Task: estimate the scalar-relativistic PBE0 result for an isolated pair of neutral Kr and Ta atoms (lowest electronic state found, head-on collision, by centre-of-mass energy) (remark: not checked against measurements; lacks spin-orbit coupling, which matters here).
Answer: distance of closest approach (at 1 eV) 2.364 Å, distance of closest approach (at 3 eV) 2.079 Å, distance of closest approach (at 10 eV) 1.778 Å, distance of closest approach (at 30 eV) 1.493 Å and distance of closest approach (at 100 eV) 1.187 Å

Q: What does scalar-relativistic LDA give for the Ge–In pair (neutral atoms, isolated) (lowest-energy state found, zero impact parameter, as a function of c.m. collision energy) (remark: not checked against measurements)?
A: The distance of closest approach (at 1 eV) is 1.887 Å, the distance of closest approach (at 3 eV) is 1.785 Å, the distance of closest approach (at 10 eV) is 1.597 Å, the distance of closest approach (at 30 eV) is 1.372 Å, the distance of closest approach (at 100 eV) is 1.113 Å and the distance of closest approach (at 300 eV) is 0.886 Å.

Task: estimate the scalar-relativistic r2SCAN result for the O–Ar pair (neutral atoms, isolated) (lowest-energy state found, zero impact parameter, as a function of c.m. collision energy) (remark: not checked against measurements).
Answer: distance of closest approach (at 1000 eV) 0.3437 Å and distance of closest approach (at 3000 eV) 0.2097 Å

Q: What does scalar-relativistic PBE0 give for the S–Nb pair (neutral atoms, isolated) (lowest-energy state found, zero impact parameter, as a function of c.m. collision energy) (remark: not checked against measurements)?
A: The distance of closest approach (at 1000 eV) is 0.535 Å and the distance of closest approach (at 3000 eV) is 0.3636 Å.

Task: estimate the scalar-relativistic LDA result for an isolated pair of neutral Os and Pt atoms (lowest electronic state found, head-on collision, by centre-of-mass energy) (remark: not checked against measurements; lacks spin-orbit coupling, which matters here).
Answer: distance of closest approach (at 1 eV) 1.766 Å, distance of closest approach (at 3 eV) 1.716 Å, distance of closest approach (at 10 eV) 1.601 Å, distance of closest approach (at 30 eV) 1.440 Å, distance of closest approach (at 100 eV) 1.221 Å and distance of closest approach (at 300 eV) 1.004 Å

Q: What does scalar-relativistic LDA give for the Ne–Ta pair (neutral atoms, isolated) (lowest-energy state found, zero impact parameter, as a function of c.m. collision energy) (remark: not checked against measurements)?
A: The distance of closest approach (at 1000 eV) is 0.509 Å and the distance of closest approach (at 3000 eV) is 0.3486 Å.

Q: What does scalar-relativistic MP2 give for the Cu–Ba pair (neutral atoms, isolated) (lowest-energy state found, zero impact parameter, as a function of c.m. collision energy) (remark: not checked against measurements)?
A: The distance of closest approach (at 1 eV) is 2.028 Å, the distance of closest approach (at 300 eV) is 0.876 Å, the distance of closest approach (at 1000 eV) is 0.644 Å and the distance of closest approach (at 3000 eV) is 0.4595 Å.

Q: What does scalar-relativistic ωB97M-V give for the Ar–Xe pair (neutral atoms, isolated) (lowest-energy state found, zero impact parameter, as a function of c.m. collision energy) (remark: the same calculation in r2SCAN missed its lab check on noble gases' repulsion below 80 eV)?
A: The distance of closest approach (at 1 eV) is 2.704 Å, the distance of closest approach (at 3 eV) is 2.367 Å, the distance of closest approach (at 10 eV) is 1.962 Å, the distance of closest approach (at 30 eV) is 1.567 Å, the distance of closest approach (at 100 eV) is 1.188 Å and the distance of closest approach (at 300 eV) is 0.874 Å.

Q: What does scalar-relativistic MP2 give for the In–Tl pair (neutral atoms, isolated) (lowest-energy state found, zero impact parameter, as a function of c.m. collision energy) (remark: not checked against measurements)?
A: The distance of closest approach (at 300 eV) is 1.028 Å.

Q: What does scalar-relativistic r2SCAN give for the Fe–Ir pair (neutral atoms, isolated) (lowest-energy state found, zero impact parameter, as a function of c.m. collision energy) (remark: not checked against measurements)?
A: The distance of closest approach (at 300 eV) is 0.853 Å, the distance of closest approach (at 1000 eV) is 0.645 Å and the distance of closest approach (at 3000 eV) is 0.4691 Å.

Task: estimate the scalar-relativistic PBE0 result for the Mn–Xe pair (neutral atoms, isolated) (lowest-energy state found, zero impact parameter, as a function of c.m. collision energy) (remark: not checked against measurements).
Answer: distance of closest approach (at 1 eV) 2.580 Å, distance of closest approach (at 3 eV) 2.135 Å, distance of closest approach (at 10 eV) 1.758 Å, distance of closest approach (at 30 eV) 1.444 Å, distance of closest approach (at 100 eV) 1.129 Å and distance of closest approach (at 300 eV) 0.872 Å

Task: estimate the scalar-relativistic r2SCAN result for the V–Re pair (neutral atoms, isolated) (lowest-energy state found, zero impact parameter, as a function of c.m. collision energy) (remark: not checked against measurements; r2SCAN's free V atom has a configuration that isn't the lowest in CCSD(T); lacks spin-orbit coupling, which matters here).
Answer: distance of closest approach (at 1 eV) 1.532 Å, distance of closest approach (at 3 eV) 1.486 Å, distance of closest approach (at 10 eV) 1.384 Å, distance of closest approach (at 30 eV) 1.240 Å and distance of closest approach (at 100 eV) 1.037 Å

Task: estimate the scalar-relativistic CCSD(T) result for the Fe–Ru pair (neutral atoms, isolated) (lowest-energy state found, zero impact parameter, as a function of c.m. collision energy) (remark: not checked against measurements; less sure, as one determinant describes the pair poorly).
Answer: distance of closest approach (at 1 eV) 1.651 Å, distance of closest approach (at 3 eV) 1.565 Å and distance of closest approach (at 100 eV) 1.005 Å

Q: What does scalar-relativistic Hartree-Fock give for an isolated pair of neutral Ti and Se atoms (lowest electronic state found, head-on collision, by centre-of-mass energy) (remark: not checked against measurements)?
A: The distance of closest approach (at 1000 eV) is 0.541 Å and the distance of closest approach (at 3000 eV) is 0.3777 Å.

Q: What does scalar-relativistic CCSD(T) give for the Na–Pd pair (neutral atoms, isolated) (lowest-energy state found, zero impact parameter, as a function of c.m. collision energy) (remark: not checked against measurements)?
A: The distance of closest approach (at 3000 eV) is 0.3294 Å.

Q: What does scalar-relativistic r2SCAN give for the Na–Sc pair (neutral atoms, isolated) (lowest-energy state found, zero impact parameter, as a function of c.m. collision energy) (remark: not checked against measurements)?
A: The distance of closest approach (at 1 eV) is 2.097 Å, the distance of closest approach (at 3 eV) is 1.799 Å, the distance of closest approach (at 10 eV) is 1.469 Å, the distance of closest approach (at 30 eV) is 1.183 Å, the distance of closest approach (at 100 eV) is 0.860 Å and the distance of closest approach (at 300 eV) is 0.608 Å.